DFT results

| crystal | space group | case | functional | volume per atom [Å3/atom] |
|---|---|---|---|---|
| Li2SrGa2 | I4/mmm, no. 139 | biaxial ε∥ = +2%, (001) plane | DFT-PBE | 23.0 |